Simulation summary

C40 HfSn2(10-11) surface | r²SCAN | surface energy: 1.11 J/m²